Within r2SCAN meta-GGA, Sb4S3 (#62) is found to have a rigidity modulus of 4 GPa and an elastic modulus of 10 GPa.
β′-As2Te3 (#11) was studied in r2SCAN+D4, where its magnetization M equals 0.0 μB per atom.
NbCu2KSe4 (#40) was studied in perturbation theory (r2SCAN), where its AMSET input high-frequency relative permittivity equals 5.7.
Within r2SCAN meta-GGA, Ba5GeBr4 (I4/m) is found to have a ρ of 4.76 g/cm^3, a formation energy with respect to competing phases of 11 meV per atom, an energy of cohesion of 3.67 eV per atom and a density of states at the Fermi level of 0.43 per eV per atom.
Within DFT (PBEsol), the (2-1-13) face of SnV8 (#148) is found to have a surface formation energy of 2.4 J m⁻².
Within r2SCAN+rVV10, HfSBr (#59) is found to have a rigidity modulus of 30 GPa and an elastic modulus of 72 GPa.
MgAg2GeS4 (#82) was studied in strained cells' stresses (r2SCAN), where its AMSET input longitudinal modulus equals 82 GPa.
Within r2SCAN meta-GGA, NiPuC2 (#38) is found to have a TD-DFT optical penetration depth δp at λ = 30.4 nm of 14.5 nm, a TD-DFT optical penetration depth δp at λ = 58.4 nm of 9.1 nm, a 30.4 nm reflectivity calculated with time-dependent DFT of 2.15 % and a 58.4 nm reflectivity calculated with time-dependent DFT of 7.4 %.